First-principles data

HfSbS4 [C2/m], 2D sheet, 1 layer thick | PET-MAD-S 1.6 (machine-learned potential) (remark: doubtful: it includes the strain energy of another functional's geometry) | E_form: -0.99 eV/atom